Within rev-vdW-DF2, the band of the O-H stretch of hydrogen-bonded OH bonded to Si (the higher in wavenumber of 2 such; one mode per cell) at the reacting site after the step O-H* + SiMe3(NMe2) → O-SiMe3* + HNMe2 on (0001) surface of α-quartz SiO2 bearing 9.7 geminal silanols per nm² (simulation cell of 1.4 nm²) (remark: not checked against measurements; the product may have lower forms) is found to have an infrared intensity (per cell, field normal to the surface) of 0.9 km/mol.